Computed values

r2SCAN+rVV10 predicts that AlCl8Nb [Cmcm] has a number of electrons in occupied 3p states per Al atom of 1.5, a number of electrons in occupied 4d states per Nb atom of 3.5, a number of electrons in occupied 3p states per Cl atom of 5.3 and a Cl 3p-band center vs. VBM (occupied states) of -1.81 eV.
r2SCAN+rVV10 predicts that LiNbS4Tl2 [Fddd] has a conduction-band density-of-states effective mass of 3.5 m0, an effective DOS Nc (T = 300 K) of 1.7e+20 per cm³, a splitting between the lowest and second-lowest conduction bands of 0.00 eV, a hole mass of 0.83 m0, a density of states effective mass of holes of 1.3 m0 and a valence band effective density of states Nv at room temperature of 3.8e+19 per cm³.